According to DFT (r2SCAN), PbSc$_{2}$S$_{4}$ in Pnma, #62 has a shear modulus of 37 GPa and a Young's modulus of 96 GPa.
At the r2SCAN+rVV10 level, RaHgTe$_{2}$ in I4/mcm, #140 shows a bulk modulus of 36 GPa.